{"compound": "interstitial F at the (101) twin boundary in C54 TiSi2", "system": "most stable interstitial site, one solute atom per 0.80 nm², with a the shortest axis and c the longest", "method": "r²SCAN", "remark": "not checked against measurements", "segregation energy from an interstitial site in bulk TiSi2 (negative if bound) [eV]": -0.33}